DFT results

Si–N bond scission by NH4⁺/HF2⁻ in water for the SiF3-NHSiH3 cluster model of silicon nitride, with 3 extra water molecules treated explicitly, 1 mol L⁻¹ preassembled etchant, via an associative pathway by ωB97M-V/SMD//B3LYP-D4 (remark: this method missed its lab check) → E_el(reactant complex) − E_el(separated reactants) -27.0 kJ mol⁻¹, ΔE_elec of the first intermediate (adduct) vs. separated reactants -81.3 kJ mol⁻¹, E_el(TS2, 2 H transfers) − E_el(separated reactants) -55.8 kJ mol⁻¹, electronic energy of the second reaction intermediate (adduct) measured from the reactants at infinite separation -73.1 kJ mol⁻¹, E_el(TS3, Si–F forming) − E_el(separated reactants) -64.4 kJ mol⁻¹, electronic energy ΔE of the third reaction intermediate (adduct) measured from the separated reactants -161.5 kJ mol⁻¹
Ge–H bond rupture in aqueous medium with F⁻ as the etching species (SiGe represented by the cluster Ge(SiH3)(OH)2–H), 3 extra explicit H2O, [etchant] = 1 M, associative pathway by ωB97M-V/SMD//B3LYP-D4 (remark: this method missed its lab check) → E_el(reactant complex) − E_el(separated reactants) -49.1 kJ mol⁻¹, E_el(TS1, Ge-F formation) − E_el(separated reactants) -27.4 kJ mol⁻¹, ΔE_elec of the first intermediate (adduct) vs. separated reactants -35.8 kJ mol⁻¹, electronic energy of the second intermediate (bond cleaved, new group on the central atom) relative to the separated reactants 66.0 kJ mol⁻¹, relative electronic energy of TS3 (H transfer, separated reactants set to zero) 72.1 kJ mol⁻¹, ΔE_elec of the product complex vs. separated reactants -44.9 kJ mol⁻¹
aqueous H2O2 oxidation, with NH3 participating, of the Si–Ge bond in a cluster mimicking SiGe (SiH2(GeH3)-GeH3), nonconcerted oxidation, 3 additional explicit H₂O, 1 M preformed etchant complex by ωB97M-V/SMD//B3LYP-D4 (remark: this method missed its lab check) → E_el(reactant complex) − E_el(separated reactants) -28.5 kJ mol⁻¹, E_el(TS1, Si-O formation) − E_el(separated reactants) -3.0 kJ mol⁻¹, ΔE_el(separated reactants → intermediate adduct) -11.1 kJ mol⁻¹, electronic energy of the second transition state relative to the separated reactants (Ge-O forms, Si-Ge breaks, O-O breaks and 2 H transfers) 24.2 kJ/mol, ΔE_elec of the product complex vs. separated reactants -449.9 kJ mol⁻¹
aqueous reaction of water with the SiO2 model cluster Si(OH)3-OSi(OH)3 that breaks the Si–O bond, in neat water with 2 additional explicit waters, associative route by ωB97M-V/SMD//B3LYP-D4 (remark: this method missed its lab check) → E_el(reactant complex) − E_el(separated reactants) -62.5 kJ mol⁻¹, E_el(TS1, Si-O formation) − E_el(separated reactants) -13.3 kJ mol⁻¹, ΔE_elec of the first intermediate (adduct) vs. separated reactants -19.9 kJ mol⁻¹, ΔE(TS2, H transfer) relative to separated reactants 11.1 kJ mol⁻¹, electronic energy of the second reaction intermediate (adduct) measured from the reactants at infinite separation 9.2 kJ mol⁻¹, electronic energy of TS3 (Si–O bond cleavage and H transfer) relative to separated reactants 23.5 kJ mol⁻¹
Si–N bond cleavage in the silicon nitride cluster model Si(NH2)3-NHSiH3 by F⁻ with NH4⁺ in aqueous solution, with 3 extra water molecules treated explicitly, 1 mol L⁻¹ preassembled etchant, via an associative pathway by ωB97M-V/SMD//B3LYP-D4 (remark: this method missed its lab check) → E_el(reactant complex) − E_el(separated reactants) -41.9 kJ mol⁻¹, E_el(TS1, Si-F formation) − E_el(separated reactants) -15.7 kJ mol⁻¹, ΔE_elec of the first intermediate (adduct) vs. separated reactants -37.0 kJ mol⁻¹, ΔE(TS2, H transfer) relative to separated reactants -15.8 kJ mol⁻¹, electronic energy of the second reaction intermediate (adduct) measured from the reactants at infinite separation -44.5 kJ mol⁻¹, electronic energy of TS3 (Si-N bond cleavage) relative to the separated reactants -39.3 kJ mol⁻¹
aqueous AlF2(H2O)-OAl(OH)2(H2O) + H2O2 reaction (Al–O cleaved, etchant O–O bond preserved, Al2O3 cluster model), pathway with the entering group first bound to the metal, at 1 M etchant with 3 more explicit waters by ωB97M-V/SMD//B3LYP-D4 (remark: this method missed its lab check; includes the metal's uptake of water; the metal may hold too few waters; forms with a further bridge, which can be much lower, were left out) → E_el(reactant complex) − E_el(separated reactants) -90.5 kJ mol⁻¹, E_el(TS1, Al-O formation) − E_el(separated reactants) -82.8 kJ mol⁻¹, electronic energy of INT1 (scissile bond intact, new group other than water bound to the metal) relative to the isolated reactants -89.0 kJ mol⁻¹, E_el(TS2, 2 H transfers) − E_el(separated reactants) -55.8 kJ mol⁻¹, electronic energy of the second intermediate (bond intact, new non-water ligand on the metal) relative to separated reactants -71.1 kJ mol⁻¹, electronic energy of TS3 (Al-O bond cleavage) relative to the separated reactants -32.4 kJ mol⁻¹
HF-assisted hydrolysis of the Si–N bond in the silicon nitride cluster model Si(OH)3-NHSiH3 in aqueous solution, 3 extra explicit H2O, [etchant] = 1 M, associative pathway by ωB97M-V/SMD//B3LYP-D4 (remark: this method missed its lab check) → E_el(reactant complex) − E_el(separated reactants) -43.0 kJ mol⁻¹, E_el(TS1, Si-O formation) − E_el(separated reactants) -26.9 kJ mol⁻¹, ΔE_el(separated reactants → intermediate adduct) -50.2 kJ mol⁻¹, electronic energy of the second transition state (Si–N bond breaking with hydrogen transfer) with respect to the isolated reactants -35.1 kJ mol⁻¹, ΔE_elec of the product complex vs. separated reactants -97.9 kJ mol⁻¹
Ge-Si bond breaking by OH⁻(aq) in SiGe modeled as a Ge(OH)3-SiH3 cluster, 3 extra explicit H2O, [etchant] = 1 M, associative pathway by ωB97M-V/SMD//B3LYP-D4 (remark: this method missed its lab check) → E_el(reactant complex) − E_el(separated reactants) -72.3 kJ mol⁻¹, E_el(TS1, Ge-O formation) − E_el(separated reactants) -43.1 kJ mol⁻¹, ΔE_elec of the first intermediate (adduct) vs. separated reactants -72.9 kJ mol⁻¹, E_el(TS2, Ge–Si cleavage) − E_el(separated reactants) 9.7 kJ mol⁻¹, electronic energy of the second intermediate (bond cleaved, new group on the central atom) relative to the separated reactants 3.5 kJ mol⁻¹, relative electronic energy of TS3 (H transfer, separated reactants set to zero) 19.0 kJ mol⁻¹
Si–C bond hydrolysis of the low-k SiCOH model cluster Si(OH)F2-CH3 in liquid water, in neat water with 3 additional explicit waters, associative route by ωB97M-V/SMD//B3LYP-D4 (remark: this method missed its lab check) → E_el(reactant complex) − E_el(separated reactants) -27.3 kJ mol⁻¹, E_el(TS1, Si-O formation) − E_el(separated reactants) -4.0 kJ mol⁻¹, ΔE_el(separated reactants → intermediate adduct) -16.6 kJ mol⁻¹, E_el(TS2, Si–C breaking and 2 H transfers) − E_el(separated reactants) 118.9 kJ mol⁻¹, ΔE_elec of the product complex vs. separated reactants -107.2 kJ mol⁻¹
reaction Si(OH)3-OGa(OH)2(H2O) + H2O (aqueous Si–O cleavage, Ga silicate cluster model), in neat water with 3 additional explicit waters, associative route by ωB97M-V/SMD//B3LYP-D4 (remark: this method missed its lab check; includes the metal's uptake of water; the metal may hold too few waters; forms with a further bridge, which can be much lower, were left out) → E_el(reactant complex) − E_el(separated reactants) -78.8 kJ mol⁻¹, E_el(TS1, Si-O formation) − E_el(separated reactants) -14.9 kJ mol⁻¹, ΔE_elec of the first intermediate (adduct) vs. separated reactants -18.0 kJ mol⁻¹, ΔE(TS2, H transfer) relative to separated reactants 5.6 kJ mol⁻¹, electronic energy of the second reaction intermediate (adduct) measured from the reactants at infinite separation -30.8 kJ mol⁻¹, electronic energy of TS3 (Si-O bond cleavage) relative to the separated reactants -11.6 kJ mol⁻¹
the aqueous cleavage of the Si-H bond of Si(OH)-H on an edge of a ten-atom cage cut from silicon and capped with H, as on a (100) face (a cluster model of silicon) by HF, 3 further explicit waters, etchant at 1 mol/L, associative path by ωB97M-V/SMD//B3LYP-D4 (remark: this method missed its lab check) → E_el(reactant complex) − E_el(separated reactants) -38.0 kJ mol⁻¹, relative electronic energy of TS1 (Si–F formation and 2 H transfers, separated reactants taken as zero) -5.9 kJ mol⁻¹, ΔE_el(separated reactants → intermediate adduct) -10.7 kJ mol⁻¹, E_el(TS2, Si–H breaking and H transfer) − E_el(separated reactants) 20.6 kJ mol⁻¹, ΔE_elec of the product complex vs. separated reactants -107.7 kJ mol⁻¹
breaking of the Sn-O bond in a cluster model of SnO2, Sn(OH)2F-OSn(OH)3, on reaction with F⁻ in the aqueous phase, pathway with the entering group first bound to the metal, at 1 M etchant with 3 more explicit waters by ωB97M-V/SMD//B3LYP-D4 (remark: this method missed its lab check; includes the metal's uptake of water; the metal may hold too few waters; forms with a further bridge, which can be much lower, were left out) → E_el(reactant complex) − E_el(separated reactants) -186.4 kJ mol⁻¹, E_el(TS1, Sn-F formation) − E_el(separated reactants) -165.2 kJ mol⁻¹, E_el(intermediate) − E_el(separated reactants) with the bond intact and a new non-H2O ligand on the metal -233.3 kJ mol⁻¹, E_el(TS2, Sn–O cleavage) − E_el(separated reactants) -181.4 kJ mol⁻¹, ΔE_elec of the product complex vs. separated reactants -189.9 kJ mol⁻¹
reaction in which H2O2 in water oxidizes the germanium–silicon bond of the SiGe model cluster Ge(SiH3)F2-SiH3, explicit solvation by 3 extra waters, 1 molar etchant, oxidation in more than one elementary step by ωB97M-V/SMD//B3LYP-D4 (remark: this method missed its lab check) → E_el(reactant complex) − E_el(separated reactants) -36.0 kJ mol⁻¹, electronic energy of the first transition state relative to the separated reactants (Si-O forms, Ge-Si breaks and H transfer) 4.9 kJ/mol, electronic energy of the intermediate relative to the separated reactants (with the bond broken and nothing in its place) -31.0 kJ/mol, electronic energy of the second transition state relative to the separated reactants (Ge-O forms, O-O breaks and H transfer) 28.9 kJ/mol
Si–N bond scission by N(CH3)4⁺/OH⁻ in water for the Si(OH)3-NH2 cluster model of silicon nitride, with 3 extra water molecules treated explicitly, 1 mol L⁻¹ preassembled etchant, via an associative pathway by ωB97M-V/SMD//B3LYP-D4 (remark: this method missed its lab check) → E_el(reactant complex) − E_el(separated reactants) -80.3 kJ mol⁻¹, E_el(TS1, Si-O formation) − E_el(separated reactants) -34.7 kJ mol⁻¹, ΔE_elec of the first intermediate (adduct) vs. separated reactants -70.0 kJ mol⁻¹, ΔE(TS2, H transfer) relative to separated reactants -50.1 kJ mol⁻¹, electronic energy of the second reaction intermediate (adduct) measured from the reactants at infinite separation -86.4 kJ mol⁻¹, relative electronic energy of TS3 (H transfer, separated reactants set to zero) -78.7 kJ mol⁻¹
aqueous cleavage of the Ti-N bond of Ti(NH2)3-NHTi(NH2)3 (a cluster model of a nitrogen-rich nitride of Ti) by H3PO4, pathway with the entering group first bound to the metal, at 1 M etchant with 3 more explicit waters by ωB97M-V/SMD//B3LYP-D4 (remark: this method missed its lab check; includes the metal's uptake of water; the metal may hold too few waters; forms with a further bridge, which can be much lower, were left out) → E_el(reactant complex) − E_el(separated reactants) -500.7 kJ mol⁻¹, E_el(TS1, Ti-O formation) − E_el(separated reactants) -501.4 kJ mol⁻¹, E_el(intermediate) − E_el(separated reactants) with the bond intact and a new non-H2O ligand on the metal -569.1 kJ mol⁻¹, ΔE_elec of the product complex vs. separated reactants -671.5 kJ mol⁻¹
water-induced Si–C bond rupture facilitated by aqueous NH3 in the organosilicate low-k model compound Si(OH)3-CH3, 3 extra explicit H2O, [etchant] = 1 M, associative pathway by ωB97M-V/SMD//B3LYP-D4 (remark: this method missed its lab check) → E_el(reactant complex) − E_el(separated reactants) -49.5 kJ mol⁻¹, TS1 electronic energy relative to infinitely separated reactants (Si-O bond forming, H transferring) 11.3 kJ mol⁻¹, ΔE_el(separated reactants → intermediate adduct) -13.3 kJ mol⁻¹, electronic energy of the second transition state (Si–C bond breaking with hydrogen transfer) with respect to the isolated reactants 100.7 kJ mol⁻¹, ΔE_elec of the product complex vs. separated reactants -126.4 kJ mol⁻¹
aqueous Si(OH)3-F + H2O reaction (Si–F cleavage assisted by HF), 3 extra explicit H2O, [etchant] = 1 M, associative pathway by ωB97M-V/SMD//B3LYP-D4 (remark: this method missed its lab check) → E_el(reactant complex) − E_el(separated reactants) -45.2 kJ mol⁻¹, relative electronic energy of TS1 (Si–O formation and 3 H transfers, separated reactants taken as zero) -9.8 kJ mol⁻¹, ΔE_el(separated reactants → intermediate adduct) -20.7 kJ mol⁻¹, electronic energy of the second transition state (Si–F bond breaking with hydrogen transfer) with respect to the isolated reactants 3.0 kJ mol⁻¹, ΔE_elec of the product complex vs. separated reactants -17.3 kJ mol⁻¹
aqueous cleavage of the Si-O bond of Si(OH)3-OAs(OH)2 (a cluster model of arsenic-doped oxide) by water, in neat water with 3 additional explicit waters, associative route by ωB97M-V/SMD//B3LYP-D4 (remark: this method missed its lab check) → E_el(reactant complex) − E_el(separated reactants) -48.1 kJ mol⁻¹, E_el(TS1, Si-O formation) − E_el(separated reactants) -3.5 kJ mol⁻¹, ΔE_elec of the first intermediate (adduct) vs. separated reactants -11.0 kJ mol⁻¹, ΔE(TS2, H transfer) relative to separated reactants 16.5 kJ mol⁻¹, electronic energy of the second reaction intermediate (adduct) measured from the reactants at infinite separation 9.7 kJ mol⁻¹, electronic energy of TS3 (Si–O bond cleavage and H transfer) relative to separated reactants 27.3 kJ mol⁻¹
the aqueous cleavage of the Si-O bond of Si(OH)2F-OSiH3 (a cluster model of SiO2) by acid hydrolysis with H3O⁺, no further explicit waters, etchant at 1 mol/L, associative path by ωB97M-V/SMD//B3LYP-D4 (remark: this method missed its lab check; with so few waters the separated reactants lie too high, so the etchant seems too reactive) → E_el(reactant complex) − E_el(separated reactants) -32.9 kJ mol⁻¹, TS1 electronic energy relative to infinitely separated reactants (Si-O bond forming, H transferring) 36.2 kJ mol⁻¹, ΔE_el(separated reactants → intermediate adduct) 5.6 kJ mol⁻¹, E_el(TS2, Si–O cleavage) − E_el(separated reactants) 45.2 kJ mol⁻¹, ΔE_elec of the product complex vs. separated reactants 6.1 kJ mol⁻¹
aqueous cleavage of the Sn-O bond of Sn(CH3)(OH)2-OSn(OH)2CH3 (a cluster model of a tin-oxo resist) by two HF, 3 additional explicit water molecules, 1 M preassociated etchant, incoming ligand binds to the metal first by ωB97M-V/SMD//B3LYP-D4 (remark: this method missed its lab check; includes the metal's uptake of water; the metal may hold too few waters; forms with a further bridge, which can be much lower, were left out) → E_el(reactant complex) − E_el(separated reactants) -111.8 kJ mol⁻¹, E_el(TS1, Sn-F formation) − E_el(separated reactants) -65.3 kJ mol⁻¹, electronic energy of INT1 (scissile bond intact, new group other than water bound to the metal) relative to the isolated reactants -94.6 kJ mol⁻¹, E_el(TS2, 2 H transfers) − E_el(separated reactants) -89.4 kJ mol⁻¹, electronic energy of the second intermediate (bond intact, new non-water ligand on the metal) relative to separated reactants -119.0 kJ mol⁻¹, electronic energy of the third intermediate relative to the separated reactants (with the bond whole and a new group other than water on the metal) -154.6 kJ/mol
the aqueous cleavage of the Si-O bond of Si(CH3)2(OH)-OSiH3 (a cluster model of a low-k organosilicate) by HF2⁻, 3 further explicit waters, etchant at 1 mol/L, associative path by ωB97M-V/SMD//B3LYP-D4 (remark: this method missed its lab check) → E_el(reactant complex) − E_el(separated reactants) -42.7 kJ mol⁻¹, E_el(TS1, Si-F formation) − E_el(separated reactants) 8.4 kJ mol⁻¹, ΔE_el(separated reactants → intermediate adduct) -5.8 kJ mol⁻¹, electronic energy of the second transition state (Si–O bond breaking with hydrogen transfer) with respect to the isolated reactants -3.3 kJ mol⁻¹, ΔE_elec of the product complex vs. separated reactants -45.4 kJ mol⁻¹
aqueous-phase attack of H2O on the oxide of SiGe (modeled by the Ge(OH)2F-OSiH3 cluster) with rupture of the Ge–O bond, in neat water with 3 additional explicit waters, associative route by ωB97M-V/SMD//B3LYP-D4 (remark: this method missed its lab check) → E_el(reactant complex) − E_el(separated reactants) -42.9 kJ mol⁻¹, E_el(TS1, Ge-O formation) − E_el(separated reactants) -39.8 kJ mol⁻¹, ΔE_elec of the first intermediate (adduct) vs. separated reactants -59.1 kJ mol⁻¹, ΔE(TS2, H transfer) relative to separated reactants -49.7 kJ mol⁻¹, electronic energy of the second reaction intermediate (adduct) measured from the reactants at infinite separation -50.2 kJ mol⁻¹, relative electronic energy of TS3 (H transfer, separated reactants set to zero) -35.7 kJ mol⁻¹
the aqueous cleavage of the Si-N bond of Si(NH2)3-N(SiH3)2 (a cluster model of silicon nitride) by water (helped by F⁻), 3 further explicit waters, etchant at 1 mol/L, associative path by ωB97M-V/SMD//B3LYP-D4 (remark: this method missed its lab check) → E_el(reactant complex) − E_el(separated reactants) -45.9 kJ mol⁻¹, relative electronic energy of TS1 (Si–O formation and 2 H transfers, separated reactants taken as zero) 33.6 kJ mol⁻¹, ΔE_el(separated reactants → intermediate adduct) -70.6 kJ mol⁻¹, E_el(TS2, Si–N breaking and 2 H transfers) − E_el(separated reactants) 14.0 kJ mol⁻¹, ΔE_elec of the product complex vs. separated reactants -90.5 kJ mol⁻¹
reaction in which Br2 in water oxidizes the gallium–phosphorus bond of the GaP model cluster GaCl2(H2O)-PH2, explicit solvation by 3 extra waters, 1 molar etchant, oxidation in more than one elementary step by ωB97M-V/SMD//B3LYP-D4 (remark: this method missed its lab check; includes the metal's uptake of water; the metal may hold too few waters) → E_el(reactant complex) − E_el(separated reactants) -54.9 kJ mol⁻¹, electronic energy of the first transition state relative to the separated reactants (P-Br forms and Br-Br breaks) -22.9 kJ/mol, electronic energy of the intermediate relative to the separated reactants (with the bond whole and no new group other than water on the metal after the oxidant has split) -221.0 kJ/mol, E_el(TS2, Ga–P cleavage) − E_el(separated reactants) -221.4 kJ mol⁻¹, ΔE_elec of the product complex vs. separated reactants -303.2 kJ mol⁻¹